single gold adatom at an A-type step, with its square microfacet, on Zr(0001) by transition-state theory on r2SCAN+rVV10 with PBEsol's prefactor (remark: this method missed its lab check on barriers; the slab's magnetism may be an artefact) => step-down hop rate per path at 25 °C 4000 s⁻¹, step-down hop rate per path at 100 °C 210000 s⁻¹, step-down hop rate per path at 250 °C 2e+07 s⁻¹, step-down hop rate per path at 400 °C 2.4e+08 s⁻¹
single Bi adatom at a close-packed step of Ni(100) by transition-state theory on r2SCAN+rVV10 with RPBE's prefactor (remark: this method missed its lab check on barriers) => step-down hop rate per path at 25 °C 3.9e-08 s⁻¹, step-down hop rate per path at 100 °C 0.00034 s⁻¹, step-down hop rate per path at 250 °C 11 s⁻¹, step-down hop rate per path at 400 °C 3300 s⁻¹
single bismuth adatom at the B-type step edge, with its triangular microfacet, on platinum (111) by transition-state theory on r2SCAN+rVV10 with PBEsol's prefactor (remark: this method missed its lab check on barriers; the slab's magnetism may be an artefact) => step-down hop rate per path at 25 °C 150 s⁻¹, step-down hop rate per path at 100 °C 15000 s⁻¹, step-down hop rate per path at 250 °C 3e+06 s⁻¹, step-down hop rate per path at 400 °C 5.5e+07 s⁻¹
single indium adatom at an A-type step, with its square microfacet, on Ru(0001) by transition-state theory on RPBE with PBEsol's prefactor (remark: the same calculation in r2SCAN+rVV10 missed its lab check on barriers) => step-down hop rate per path at 25 °C 1.6e+10 s⁻¹, step-down hop rate per path at 100 °C 3.6e+10 s⁻¹
single Bi adatom at a close-packed step of Cu(100) by transition-state theory on PBEsol with r2SCAN+rVV10's prefactor (remark: the same calculation in r2SCAN+rVV10 missed its lab check on barriers) => step-down hop rate per path at 25 °C 1.1e-06 s⁻¹, step-down hop rate per path at 100 °C 0.0051 s⁻¹, step-down hop rate per path at 250 °C 75 s⁻¹, step-down hop rate per path at 400 °C 15000 s⁻¹
single Au adatom at a close-packed step of Ta(110) by transition-state theory on PBEsol (remark: the same calculation in r2SCAN+rVV10 missed its lab check on barriers; a lower route may have been missed) => step-down hop rate per path at 25 °C 33000 s⁻¹, step-down hop rate per path at 100 °C 1e+06 s⁻¹, step-down hop rate per path at 250 °C 5.1e+07 s⁻¹, step-down hop rate per path at 400 °C 4.5e+08 s⁻¹
a single Ag adatom at an A step (with a square microfacet) of Zn(0001) by transition-state theory on r2SCAN+rVV10 (remark: this method missed its lab check on barriers; only a scale, as the barrier is under 3 kT) => step-down hop rate per path at 25 °C 3.5e+11 s⁻¹, step-down hop rate per path at 100 °C 4.7e+11 s⁻¹, step-down hop rate per path at 250 °C 6.4e+11 s⁻¹, step-down hop rate per path at 400 °C 7.7e+11 s⁻¹
single manganese adatom at an A-type step, with its square microfacet, on Ir(111) by transition-state theory on PBEsol with r2SCAN+rVV10's prefactor (remark: the same calculation in r2SCAN+rVV10 missed its lab check on barriers) => step-down hop rate per path at 25 °C 3.1e+06 s⁻¹, step-down hop rate per path at 100 °C 4.8e+07 s⁻¹, step-down hop rate per path at 250 °C 1.1e+09 s⁻¹, step-down hop rate per path at 400 °C 6e+09 s⁻¹
a single Mg adatom at a close-packed step of V(110) by transition-state theory on RPBE with PBEsol's prefactor (remark: the same calculation in r2SCAN+rVV10 missed its lab check on barriers) => step-down hop rate per path at 25 °C 1.0 s⁻¹, step-down hop rate per path at 100 °C 320 s⁻¹, step-down hop rate per path at 250 °C 220000 s⁻¹, step-down hop rate per path at 400 °C 8.4e+06 s⁻¹
a single In adatom at a close-packed step of Mo(110) by transition-state theory on PBEsol with r2SCAN+rVV10's prefactor (remark: the same calculation in r2SCAN+rVV10 missed its lab check on barriers) => step-down hop rate per path at 25 °C 140 s⁻¹, step-down hop rate per path at 100 °C 16000 s⁻¹, step-down hop rate per path at 250 °C 3.5e+06 s⁻¹, step-down hop rate per path at 400 °C 7.1e+07 s⁻¹
single Zr adatom at a close-packed step of fcc Co(100) by transition-state theory on r2SCAN+rVV10 with RPBE's prefactor (remark: this method missed its lab check on barriers) => step-down hop rate per path at 25 °C 0.070 s⁻¹, step-down hop rate per path at 100 °C 34 s⁻¹, step-down hop rate per path at 250 °C 40000 s⁻¹, step-down hop rate per path at 400 °C 2e+06 s⁻¹
single iridium adatom at an A-type step, with its square microfacet, on Ag(111) by transition-state theory on r2SCAN+rVV10 (remark: this method missed its lab check on barriers; the adatom is metastable, as it's lower once it enters or rearranges the surface) => step-down hop rate per path at 25 °C 0.064 s⁻¹, step-down hop rate per path at 100 °C 34 s⁻¹, step-down hop rate per path at 250 °C 44000 s⁻¹, step-down hop rate per path at 400 °C 2.3e+06 s⁻¹
single Co adatom at a close-packed step of Au(100) by transition-state theory on PBEsol with r2SCAN+rVV10's prefactor (remark: the same calculation in r2SCAN+rVV10 missed its lab check on barriers) => step-down hop rate per path at 25 °C 5.9e-10 s⁻¹, step-down hop rate per path at 100 °C 1.5e-05 s⁻¹, step-down hop rate per path at 250 °C 1.5 s⁻¹, step-down hop rate per path at 400 °C 910 s⁻¹
single palladium adatom at the B-type step edge, with its triangular microfacet, on hafnium (0001) by transition-state theory on RPBE with PBEsol's prefactor (remark: the same calculation in r2SCAN+rVV10 missed its lab check on barriers; the program warned about an electronic state) => step-down hop rate per path at 25 °C 5e-09 s⁻¹, step-down hop rate per path at 100 °C 7.2e-05 s⁻¹, step-down hop rate per path at 250 °C 4.0 s⁻¹, step-down hop rate per path at 400 °C 1700 s⁻¹
single tantalum adatom at an A-type step, with its square microfacet, on Pd(111) by transition-state theory on PBEsol (remark: the same calculation in r2SCAN+rVV10 missed its lab check on barriers; the adatom is metastable, as it's lower once it enters or rearranges the surface) => step-down hop rate per path at 25 °C 6e-18 s⁻¹, step-down hop rate per path at 100 °C 5.2e-12 s⁻¹, step-down hop rate per path at 250 °C 3e-05 s⁻¹, step-down hop rate per path at 400 °C 0.17 s⁻¹
single magnesium adatom at the B-type step edge, with its triangular microfacet, on aluminum (111) by transition-state theory on r2SCAN+rVV10 (remark: this method missed its lab check on barriers) => step-down hop rate per path at 25 °C 4.6e+09 s⁻¹, step-down hop rate per path at 100 °C 1.5e+10 s⁻¹, step-down hop rate per path at 250 °C 6e+10 s⁻¹